When As on Ga's site with added H near the interface of Al2O3 on cation-terminated In0.5Ga0.5As(001) (0.6 Å into the In0.5Ga0.5As from interface 1, the upper cation-terminated (001) face of In0.5Ga0.5As against Al2O3) is calculated with DFT-HSE06 (remark: one site in one model; one charge is only metastable; the passivant doesn't stay bonded at the defect; includes a wider rearrangement of the stack; this method missed its lab check), the defect transition level (+3/+1) above EV of In0.5Ga0.5As is -0.10 eV, the defect transition level (+2/+1) above EV of In0.5Ga0.5As is -0.51 eV and the defect transition level (+1/0) above EV of In0.5Ga0.5As is 0.94 eV.